Calculated properties

Crystal & Symmetry & System & Functional & Vacuum work function [eV] \\
\hline
LaTiSi2 & Pmn21 & (100) surface, 5.6 Å film & DFT-PBEsol & 3.33 \\
titanium monosilicide (TiSi) & - & (010) thin film, about 8 Å thick & PW91 & 3.60 \\